Calculated properties

We ran PBEsol on tin(IV) nitride [P31c] and found that its atomic volume is 16.9 Å³ per atom.
When YScAlN3 [I4mm] (at 6 GPa) is calculated with CHGNet 0.3.0+D3(BJ) (machine-learned potential), the atomic volume is 11.3 Å³ per atom.
When ScLuO<sub>3</sub> [R-3c] is calculated with SevenNet-l3i5+D3(BJ) (machine-learned potential), the atomic volume is 13.1 Å³ per atom.
When CuIn3As2Se2 [P-4m2] (-1.5% uniaxial strain along [110]) is calculated with PBEsol, the atomic volume is 26.0 Å³ per atom.
When MoSSe [P-6m2] is calculated with GFN1-xTB (tight binding) (remark: doubtful: it relaxed to a cell whose proportions differ from the given one's by over 8%), the atomic volume is 19.1 Å³ per atom.
When LuScAl<sub>2</sub>O<sub>6</sub> [P4/mmm] (under 2.5 GPa pressure) is calculated with PBE, the atomic volume is 9.7 Å³ per atom.
When HfGeSi<sub>4</sub>N<sub>8</sub> [Pm] (biaxially strained by -2.4% in the (001) plane) is calculated with PBEsol, the atomic volume is 11.3 Å³ per atom.
When copper germanium telluride [Imm2] (biaxially strained by -1% in the (100) plane) is calculated with PET-OMat-S (machine-learned potential), the atomic volume is 27.2 Å³ per atom.